Computed values

r²SCAN gives YPt2B2 (C2/c) a formation energy of -0.8 eV per atom.
r²SCAN predicts that tetragonal Sc2FeIr9 (P4/mmm) has a formation energy of -0.5 eV per atom.
r²SCAN predicts that monoclinic Fe2Pd8Sn (C2/m) has a formation energy of -0.3 eV per atom.
r²SCAN predicts that NaGeNbO5 (C2/c) has a formation energy of -2.4 eV per atom.
r²SCAN gives tetragonal Sc4Mg3Zr (P4/mmm) a formation energy of 0.0 eV per atom.
r²SCAN+rVV10 predicts that monoclinic PbTe (lead telluride) (Cm) has a formation energy of -0.4 eV per atom. When PbTe (NaCl type (B1), Fm-3m) is measured, the formation enthalpy is -70.2 kJ/mol (298 K).
r²SCAN predicts that orthorhombic Nb2Ru3Sn (Cmmm) has a formation energy of -0.2 eV per atom.
r²SCAN+rVV10 predicts that monoclinic CuPtS4 (C2/c) has a formation energy of -0.2 eV per atom.
r²SCAN+rVV10 gives C4H3O2N2I (P21) a formation energy of -0.4 eV per atom.
r²SCAN gives monoclinic Ba4Sn2O (P21/m) a formation energy of -1.3 eV per atom.
r²SCAN predicts that monoclinic Ca2NiSi2 (C2/m) has a formation energy of -0.5 eV per atom.
r²SCAN+U+rVV10 gives tetragonal CsTl2MnBr5 (I4/mcm) a formation energy of -1.3 eV per atom.
r²SCAN+U predicts that monoclinic SrFe2(SO3)4 (P2/m) has a formation energy of -1.7 eV per atom.
r²SCAN gives monoclinic Mg8Ni2In (C2/m) a formation energy of 0.0 eV per atom.
r²SCAN predicts that tetragonal PaAgSbN (P4/nmm) has a formation energy of -1.1 eV per atom.
r²SCAN gives trigonal Hf3NbMn8 (P3m1) a formation energy of -0.2 eV per atom.